{"formula": "GeSn", "sg": "Pmna, No. 53", "case": "same cell size and shape as SiSn", "xc": "DFT-r2SCAN", "mean nearest-neighbor separation [Å]": 2.509, "average Ge-site bond length (4 nearest neighbors) [Å]": 2.490}
{"formula": "WTeCl4", "sg": "P-1", "xc": "PET-OMAD-S+D3(BJ) (machine-learned potential)", "atomic volume [Å³ per atom]": 24.3}
{"formula": "ZnCd2HgS4", "sg": "P-42m", "xc": "WC", "ΔEf [eV/atom]": -0.56}
{"formula": "MgCdSeS", "sg": "P1", "xc": "r²SCAN+D3(BJ)", "theoretical band gap Eg [eV]": 2.01}
{"formula": "FrS2Y", "sg": "P6_3/mmc, No. 194", "xc": "PET-MAD-S 1.6+D3(BJ) (machine-learned potential)", "G_VRH [GPa]": 24.51, "VRH-averaged elastic modulus E [GPa]": 61.77, "single-crystal elastic constant C11 [GPa]": 80.15, "single-crystal elastic constant C12 [GPa]": 24.05, "single-crystal elastic constant C13 [GPa]": 21.51, "single-crystal elastic constant C33 [GPa]": 92.53}
{"formula": "Sc3CuO", "sg": "Pm-3m", "xc": "SevenNet-l3i5 (machine-learned potential)", "polycrystalline longitudinal sound velocity [km/s]": 5.736, "transverse wave speed cT in a polycrystalline solid [km/s]": 3.089, "elastic-constant Debye temperature TD [K]": 406.1}
{"formula": "Ba2PbSe4Sr", "sg": "P2/m, No. 10", "xc": "DFT-PBEsol", "atomic volume [Å³ per atom]": 32.0}
{"formula": "BiLuO6Sr2", "sg": "Fm-3m, No. 225", "xc": "DFT-PBEsol", "atomic volume [Å³ per atom]": 14.8}
{"formula": "Ge2In2S5", "sg": "P-3m1, No. 164", "xc": "r²SCAN+rVV10", "atomic volume [Å³ per atom]": 22.0}
{"formula": "Pt8W", "sg": "I4/mmm, No. 139", "xc": "PET-OMat-S (machine-learned potential)", "remark": "without LO-TO splitting", "maximum zone-center phonon frequency (no LO-TO splitting) [cm^-1]": 173}
{"formula": "CoGeSn", "sg": "F-43m, No. 216", "xc": "DFT-PBEsol", "near-Fermi-level density of states (DOS, window half-width ≈ 0.2 eV) [states/eV per atom]": 0.506, "G_VRH [GPa]": 35.44, "VRH-averaged elastic modulus E [GPa]": 96.84, "single-crystal elastic constant C11 [GPa]": 184.5, "single-crystal elastic constant C12 [GPa]": 89.05, "single-crystal elastic constant C44 [GPa]": 28.99}
{"formula": "AgAuCdS4Si", "sg": "I-4, No. 82", "xc": "Hartree-Fock", "lowest zone-center optical phonon frequency (negative if imaginary) [cm^-1]": -32.06}
{"formula": "Au3Co", "sg": "P4/mmm, No. 123", "xc": "optB86b-vdW+SOC", "remark": "not the ground state", "net magnetization [μ_B/atom]": 0.45}
{"formula": "Mg2Ge2P3Sb", "sg": "C2", "xc": "HISS+SOC", "atomic volume [Å³ per atom]": 23.7}
{"formula": "BaAu2", "sg": "P6/mmm", "xc": "DFT-r2SCAN", "lowest zone-center optical phonon frequency (negative if imaginary) [cm^-1]": 44.31}
{"formula": "AuSn", "sg": "Pnma, No. 62", "xc": "HISS", "near-Fermi-level density of states (DOS, window half-width ≈ 0.2 eV) [states/eV per atom]": 0.381}
{"formula": "BeMg3Te4", "sg": "Cm, No. 8", "case": "-1% [010] uniaxial strain", "xc": "PET-OMAD-S (machine-learned potential)", "atomic volume [Å³ per atom]": 30.1}
{"formula": "MnO3Sr2", "sg": "Immm, No. 71", "case": "-0.5% [010] uniaxial strain", "xc": "DFT (LDA)", "near-Fermi-level density of states (DOS, window half-width ≈ 0.2 eV) [states/eV per atom]": 0.198, "spin polarisation near the Fermi level [%]": -26.51, "largest atomic spin magnetic moment [μB]": 3.057}
{"formula": "CaRhSn", "sg": "P4/nmm, No. 129", "xc": "DFT-HSE06", "near-Fermi-level density of states (DOS, window half-width ≈ 0.2 eV) [states/eV per atom]": 0.427}
{"formula": "BaBiNbO6", "sg": "P312, No. 149", "xc": "DFT-PBEsol", "single-crystal elastic constant C13 [GPa]": 45.25, "single-crystal elastic constant C33 [GPa]": 79.14, "single-crystal elastic constant C44 [GPa]": 28.26, "Poisson's ratio (Hill)": 0.332, "polycrystalline longitudinal sound velocity [km/s]": 4.446, "transverse wave speed cT in a polycrystalline solid [km/s]": 2.228}
{"formula": "W2OF8", "sg": "C2/m", "case": "+1.2% biaxial strain in the (001) plane", "xc": "r²SCAN+rVV10", "remark": "doubtful: two programs disagree under rVV10", "a-axis length [Å]": 5.949}
{"formula": "As2O6Pb", "sg": "P-31m, No. 162", "xc": "DFT-PBEsol", "lowest zone-center optical phonon frequency (negative if imaginary) [cm^-1]": 84.76}
{"formula": "CdMgS5Zn3", "sg": "R3m, No. 160", "xc": "DFT (LDA)", "hole effective mass (harmonic mean over directions) [m_0]": 0.483}
{"formula": "Ge7Si3", "sg": "R3m, No. 160", "case": "(11-20) in-plane biaxial strain of +1.6%", "xc": "HSEsol", "theoretical smallest direct gap [eV]": 1.128, "E_strain [meV atom⁻¹]": 6.612, "average in-plane stress (σxx + σyy)/2 (tensile > 0) [GPa]": 3.011}